{"formula": "Li2NbBiO6", "sg": "R-3", "xc": "PBE", "K_0 [GPa]": 119}
{"formula": "Ti3Co3Si2Ge", "sg": "P-6", "xc": "PET-OMat-S (machine-learned potential)", "K_0 [GPa]": 173}
{"formula": "ordered Ga0.8Al0.2P", "sg": "No. 160", "xc": "PET-OMat-S (machine-learned potential)", "K_0 [GPa]": 76}
{"formula": "ThP", "sg": "Pm-3m", "experiment": "ThP (Fm-3m): bulk modulus 137 GPa", "xc": "r2SCAN", "K_0 [GPa]": 110}